Calculated properties

1. CrB-type ZrAl, (1 1 1) surface: DFT-r2SCAN work function 4.14 eV
2. Ga4 Mn3 (space group C2/m), (1 0 1) surface: DFT-r2SCAN work function 4.39 eV
3. Cu1 Si3 Sr3 Zn2 (space group Cmcm), (0 0 1) surface: DFT-r2SCAN work function 1.57 eV
4. Co3BeAl2 (space group P-3m1), (0001) surface, no spin: DFT-r2SCAN work function 4.59 eV
5. NiCuZn2 (space group Fm-3m), (331) surface, no spin: DFT-r2SCAN work function 4.59 eV
6. Be1 Ni2 Ta1 (space group P6$_{3}$/mmc), (10$\bar{1}$2) surface, non-spin-polarized: DFT-PBEsol work function 4.48 eV
7. Fe5 Mn1 Si4 (space group C2/m), (0 0 1) surface: DFT-r2SCAN work function 4.24 eV
8. Hf3C2As2 (space group P-3m1), (0001) surface: DFT-r2SCAN work function 5.21 eV
9. Ca3Pt2 (space group P4/mbm), (210) surface: DFT-r2SCAN work function 2.60 eV
10. Cs2 Ge3 Pt1 (space group P$\bar{6}$2m), (10$\bar{1}$0) surface: r²SCAN+rVV10 work function 2.58 eV
11. Al1 Au6 Li5 (space group P2/m), (1 2 $\bar{2}$) surface: DFT-r2SCAN work function 3.91 eV
12. Al1 Ni1 Sc1 (space group Imma), (0 0 1) surface, non-spin-polarized: DFT-r2SCAN work function 3.57 eV
13. TaNb2Sn (space group P4/nmm), (001) surface: r²SCAN+rVV10 work function 4.36 eV
14. Ag3 As4 Ge5 P2 (space group I$\bar{4}$2m), (1 1 0) surface: DFT-r2SCAN work function 4.96 eV
15. Ga2 Ge1 La6 (space group P$\bar{6}$2m), (30$\bar{3}$2) surface: DFT-r2SCAN work function 2.89 eV
16. Pt7 Te1 (space group Fm$\bar{3}$m), (1 0 0) surface: r²SCAN+rVV10 work function 5.12 eV
17. Si1 Tc2 Ti1 (space group Fm$\bar{3}$m), (2 1 1) surface: DFT-r2SCAN work function 4.25 eV
18. ZnScZr2N2 (space group P63/mmc), (10-10) surface: DFT-r2SCAN work function 3.28 eV
19. Au8 Cu2 Pd5 Zr5 (space group P2/c), (1 0 $\bar{1}$) surface: DFT-r2SCAN work function 4.13 eV
20. Ge8 Y3 (space group Immm), (1 0 5) surface: DFT-r2SCAN work function 4.04 eV
21. Ca1 Pt12 Zn3 (space group Im$\bar{3}$m), (1 1 1) surface: DFT-r2SCAN work function 4.77 eV
22. Hf2 N1 Sb1 (space group P6$_{3}$/mmc), (10$\bar{1}$3) surface: DFT-r2SCAN work function 3.96 eV
23. Cu2 Lu5 Pd2 (space group I4/mmm), (0 0 1) surface: DFT-r2SCAN work function 3.51 eV
24. C3 Mg2 N6 Zr7 (space group P$\bar{3}$1m), (2$\bar{1}$$\bar{1}$2) surface: DFT-PBEsol work function 3.16 eV
25. As2 Mn1 (space group Pa$\bar{3}$), (1 0 0) surface: DFT-r2SCAN work function 5.14 eV
26. Ni1 Si1 Zn1 (space group F$\bar{4}$3m), (2 1 0) surface, non-spin-polarized: DFT-r2SCAN work function 4.66 eV
27. Hf2 Ru1 W3 (space group R$\bar{3}$m), (21$\bar{3}$1) surface: DFT-r2SCAN work function 3.81 eV
28. Ga2 Na1 Pt1 (space group Pnma), (1 0 1) surface: r²SCAN+rVV10 work function 3.23 eV
29. Ag2 Au2 Ta3 (space group I4/mmm), (0 0 1) surface: DFT-r2SCAN work function 3.56 eV
30. alpha-Hg (space group R$\bar{3}$m), (12$\bar{3}$2) surface: r²SCAN+rVV10 work function 4.37 eV [experiment: Hg (solid, R-3m): work function 4.46 eV (polycrystal, 173 K, photoemission)]
31. Mo$_{2}$GaC MAX phase (space group P6$_{3}$/mmc), (10$\bar{1}$0) surface: DFT-r2SCAN work function 4.19 eV
32. As1 Co2 Sn1 (space group P2$_{1}$/c), (1 0 0) surface: r²SCAN+rVV10 work function 4.57 eV